DFT-r2SCAN gives Cs₂HPO₄·2H₂O (P2₁/c, No. 14) a V_zz(P) of 4.51 ×10²¹ V/m² and an EFG asymmetry parameter η at the P site of 0.06.
DFT-r2SCAN predicts that Co3 Sc1 Si7 (R3̄c, No. 167) has a V_zz(Sc) of 1.86 ×10²¹ V/m², an EFG asymmetry parameter η at the Sc site of 0.00, an unsigned quadrupole coupling constant (QCC) of Sc of 9.92 MHz, a highest NQR transition frequency for Sc of 2.13 MHz, a V_zz(Co) of -4.86 ×10²¹ V/m² and an EFG asymmetry parameter η at the Co site of 0.39.
DFT-r2SCAN gives Ag1 Cu1 La2 (Pmn2₁, No. 31) a V_zz(Cu) of -4.70 ×10²¹ V/m², an EFG asymmetry parameter η at the Cu site of 0.29, an unsigned quadrupole coupling constant (QCC) of Cu of 25.0 MHz, a highest NQR transition frequency for Cu of 12.7 MHz, a V_zz(Ag) of -11.4 ×10²¹ V/m² and an EFG asymmetry parameter η at the Ag site of 0.19.
DFT-r2SCAN predicts that Cu2 O4 Ra1 (I4₁/a, No. 88) has a V_zz(O) of 12.1 ×10²¹ V/m², an EFG asymmetry parameter η at the O site of 1, an unsigned quadrupole coupling constant (QCC) of O of 7.50 MHz and a highest NQR transition frequency for O of 1.99 MHz.
r2SCAN+U+rVV10 predicts that Ag3 Br2 Cl6 Mo1 (C2/m, No. 12) has a V_zz(Mo) of -0.87 ×10²¹ V/m², an EFG asymmetry parameter η at the Mo site of 0.94, an unsigned quadrupole coupling constant (QCC) of Mo of 0.463 MHz, a highest NQR transition frequency for Mo of 0.124 MHz, a V_zz(Br) of -34.2 ×10²¹ V/m² and an EFG asymmetry parameter η at the Br site of 0.35.
DFT-r2SCAN gives PbFCl-type calcium hydride chloride (P4/nmm, No. 129) a V_zz(Ca) of 0.98 ×10²¹ V/m², an EFG asymmetry parameter η at the Ca site of 0.00, an unsigned quadrupole coupling constant (QCC) of Ca of 0.963 MHz, a highest NQR transition frequency for Ca of 0.206 MHz, a V_zz(H) of 0.02 ×10²¹ V/m² and an EFG asymmetry parameter η at the H site of 0.00.
r2SCAN+U predicts that Ba1 Fe1 O6 Ru1 (P312, No. 149) has a V_zz(Ba) of 1.85 ×10²¹ V/m², an EFG asymmetry parameter η at the Ba site of 0.00, an unsigned quadrupole coupling constant (QCC) of Ba of 10.6 MHz, a highest NQR transition frequency for Ba of 5.29 MHz, a V_zz(Fe) of -1.13 ×10²¹ V/m² and an EFG asymmetry parameter η at the Fe site of 0.00.
DFT-r2SCAN gives Cu2 Ge4 Hf1 Zr1 (P4mm, No. 99) a V_zz(Hf) of -1.97 ×10²¹ V/m², an EFG asymmetry parameter η at the Hf site of 0.00, an unsigned quadrupole coupling constant (QCC) of Hf of 160 MHz, a highest NQR transition frequency for Hf of 34.3 MHz, a V_zz(Zr) of 0.19 ×10²¹ V/m² and an EFG asymmetry parameter η at the Zr site of 0.00.